DFT results

At the GGA-PBE level, Hf3ZrAu6In6 (I-42m) shows a density of 12.73 g/cm³, a mean distance to the nearest neighbour of 3.032 Å, a lattice constant a of 6.081 Å, a lattice constant c of 17.61 Å, a mean distance from Zr to its 12 nearest neighbours of 3.049 Å and a mean distance from Hf to its 12 nearest neighbours of 3.071 Å.
According to GGA-PBE, BaAl2TiO6 (R-3) has a density of 4.014 g/cm³, a mean distance to the nearest neighbour of 1.985 Å, a lattice constant a of 5.029 Å and a mean distance from Al to its 3 nearest neighbours of 1.894 Å.
According to GGA-PBEsol, NaLiB2O4 (Pc) has a density of 2.308 g/cm³, a mean distance to the nearest neighbour of 1.534 Å, a lattice constant a of 6.378 Å, a lattice constant b of 4.386 Å, a lattice constant c of 6.684 Å and a β of the conventional cell of 117.2 °.
According to GGA-PBEsol, Sc4InGa3N8 (P2/m) has a density of 5.879 g/cm³, a mean distance to the nearest neighbour of 2.120 Å, a lattice constant a of 5.462 Å, a lattice constant b of 3.108 Å, a lattice constant c of 10.39 Å and a β of the conventional cell of 99.52 °.